Computed values

amorphous-phase Co₃₅Mo₆₅, melt-quenched, ferromagnetic initial moments; DFT (PBEsol) (remark: a learned potential made the glass); characteristic distance from Co to its nearest Co neighbour: 2.39 Å; typical Co–Mo distance (closest Mo to each Co): 2.42 Å; characteristic distance from Mo to its nearest Mo neighbour: 2.56 Å